Computed values

The (010) surface of Sc3NiCu2 (Cmmm) (13.4 Å film) was studied in MACE-MPA-0 (machine-learned potential), where its surface energy equals 1.15 J/m².

The (100) surface of TiAl2 (Pmmn) (4.6 Å film) was studied in TM (remark: doubtful: it includes the strain energy of another functional's geometry), where its surface energy equals 1.81 J/m².

The (0 0 1) facet of Nb₂Ru (#139) (19.1 Å film) was studied in DFT-PBEsol, where its surface energy equals 3.34 J/m².

The (1 1 0) facet of Ti₃Nb₂Ru₅ (#10) (8.4 Å film) was studied in HISS (remark: doubtful: it includes the strain energy of another functional's geometry), where its surface energy equals 3.03 J/m².

Within SevenNet-0 (machine-learned potential), the (1 0 0) facet of TaNiGe (#62) (9.3 Å film) is found to have a surface energy of 2.12 J/m².

Within DFT (LDA), the (11-20) facet of CaRu₂O₆ (#162) (10.4 Å film) (remark: doubtful: it includes the strain energy of another functional's geometry) is found to have a surface energy of 1.25 J/m².

The (10-10) facet of Y₃PBi₂ (#164) (14.6 Å film) was studied in AM05 (remark: doubtful: it includes the strain energy of another functional's geometry), where its surface energy equals 1.30 J/m².

Within BEEF-vdW, the (1 0 0) facet of MoRh₂Cu (#139) (3.8 Å film) (remark: doubtful: it includes the strain energy of another functional's geometry) is found to have a surface energy of 2.30 J/m².

Within DFT-PBEsol, the (11-20) surface of ThCd2 (P6/mmm) (12.5 Å film) is found to have a surface energy of 1.08 J/m².

Within DFT-r2SCAN, the (1 0 0) facet of MgNi₆In₅ (#12) (6.5 Å film) is found to have a surface energy of 1.08 J/m².

Within PET-OMAD-S (machine-learned potential), the (11-20) facet of Y₄SeS₂ (#166) (3.8 Å film) is found to have a surface energy of 1.11 J/m².

The (11-20) facet of ordered Hg₀.₂₅Zn₀.₇₅S₀.₂₅Te₀.₇₅ (#156) (10.6 Å film) was studied in DFT-r2SCAN, where its surface energy equals 0.09 J/m².

The (1 0 0) facet of Na₂AgAsS₄ (#82) (10.5 Å film) was studied in DFT-HSE06, where its surface energy equals 0.16 J/m².

The (0 1 0) facet of WIrO₄ (#65) (10.0 Å film) was studied in DFT-PBEsol, where its surface energy equals 1.10 J/m².

The (11-20) facet of iridium monoboride (IrB) (#187) (10.6 Å film) was studied in SOGGA, where its surface energy equals 2.75 J/m².

The (11-20) facet of Bi₂SbTe (#166) (9.2 Å film) was studied in PET-MAD-S 1.6 (machine-learned potential), where its surface energy equals 0.31 J/m².

Within CHGNet 0.3.0 (machine-learned potential), the (1 1 0) facet of CrTi₂Te₄ (#12) (10.8 Å film) is found to have a surface energy of 0.27 J/m².

The (0 1 0) facet of Ba₄TeI₄ (#12) (4.9 Å film) was studied in HSEsol (remark: doubtful: it includes the strain energy of another functional's geometry), where its surface energy equals 0.32 J/m².

Within PET-OMat-S (machine-learned potential), the (1 1 0) facet of TiVZn₄ (#123) (5.8 Å film) is found to have a surface energy of 1.42 J/m².

The (11-20) facet of Hf₄GaAsN₂ (#187) (8.2 Å film) was studied in DFT-r2SCAN, where its surface energy equals 1.83 J/m².

The (11-20) surface of Li2TeF6 (P-31m) (10.1 Å film) was studied in HSEsol (remark: doubtful: it includes the strain energy of another functional's geometry), where its surface energy equals 0.11 J/m².

Within DFT-HSE06, the (1 1 0) facet of Mg₄Sc₃Ag (#123) (9.8 Å film) (remark: doubtful: it includes the strain energy of another functional's geometry) is found to have a surface energy of 1.07 J/m².

Within DFT-HSE06, the (010) surface of BaCa3Ge2 (Pmc21) (9.0 Å film) is found to have a surface energy of 0.64 J/m².

The (101) surface of Nb8Au (I4/mmm) (6.4 Å film) was studied in r2SCAN+SOC (remark: doubtful: it includes the strain energy of another functional's geometry), where its surface energy equals 2.51 J/m².